First-principles data

We ran r2SCAN meta-GGA on CdMgSe₄Zn₂ (I4̄2m) and found that its formation energy is -1.0 eV/atom.

When chalcopyrite CdSb₂Sn is calculated with r2SCAN meta-GGA, the formation energy is -0.1 eV/atom.

When Mg₂O₃V (I4/mmm) is calculated with r2SCAN+U, the formation energy is -2.7 eV/atom.

When LuSnZn (P6₃/mmc) is calculated with r2SCAN meta-GGA, the formation energy is -0.5 eV/atom.

When AsS₆Sb₃ (Pmc2₁) is calculated with r2SCAN+rVV10, the formation energy is -0.3 eV/atom.

When PtS2 (P-3m1) is measured, the formation enthalpy is -108.8 kJ/mol. When 1T-PtS₂ (P3̄m1) is calculated with rev-vdW-DF2, the formation energy is -0.4 eV/atom.

When AsO₅Sb (P2₁2₁2₁) is calculated with r2SCAN meta-GGA, the formation energy is -1.4 eV/atom.

When Al₆Fe (Cmcm) is calculated with r2SCAN meta-GGA, the formation energy is -0.1 eV/atom.